Computed values

* amorphous InGaZnO4 of low density (5.24 g/cm³), Ga atom (bonded to 4 O; 3.45 Å from the defect) at interstitial H (charge -1; as H on metal; nearest metals In at 1.7 Å, Ga at 2.7 Å, Zn at 3.0 Å, Zn at 3.3 Å and Ga at 3.5 Å): r2SCAN (remark: not checked against measurements; a learned potential made the glass; usually not the lowest form at this charge; without the cell's charged background, about 0.2 eV higher per unit of positive charge; with the core hole its sign may differ) initial-state Ga 1s binding-energy shift (relative to its element's mean in the defect-free film) -0.36 eV, initial-state Ga 1s binding-energy shift (relative to the same atom without the defect) 0.03 eV